DFT (r2SCAN) run on ZrTeSe2S2 (space group P-1, No. 2) finished: hole mass (harmonic mean over directions) = 0.216 m_e
DFT (LDA) run on L12 PtNi3, +2% biaxial strain in the (110) plane finished: volume = 12 Å³ per atom
DD-r2SCANH run on AlInO2 (space group I4mm), +2% uniaxial strain along [110], other dimensions held finished: computed band gap = 4.1 eV
PET-MAD-S 1.6 (machine-learned potential) run on BeCd2ZnTe4 (space group I-4, No. 82) finished: volume = 30 Å³ per atom